{"formula": "KNaZnH4", "sg": "P21/m, no. 11", "xc": "r2SCAN meta-GGA", "me* [m₀]": 0.69}
{"formula": "CuAuI2", "sg": "Pm, no. 6", "xc": "r2SCAN+rVV10", "me* [m₀]": 0.26}